Compound & Space group & Functional & Density of states at the Fermi level [per eV per atom] \\
\hline
tetragonal LaEuH5 & I41md & r2SCAN & 0.38 \\
Sc3RhCu2 & P-3m1 & r2SCAN & 0.62 \\
tetragonal LaScAu & P4/nmm & r2SCAN & 0.88 \\
monoclinic Ta9Nb2 & C2/m & r2SCAN & 1.26 \\
orthorhombic Li6AuCd5 & Immm & r2SCAN & 0.29 \\
Ta4NiGa & P4/mcc & r2SCAN & 0.50 \\
orthorhombic RhAu5Zn6 & Immm & r2SCAN & 0.32 \\
Ni2SbSe3 & R-3m & r2SCAN+rVV10 & 0.46 \\
trigonal Ca2Mg12Al7 & P-3 & r2SCAN & 0.36 \\
monoclinic PdTe5 & P2/m & r2SCAN+rVV10 & 0.38 \\
monoclinic Rh3Cu & C2/m & r2SCAN & 0.92 \\
monoclinic PdAg2Au3 & P21/m & r2SCAN & 0.28 \\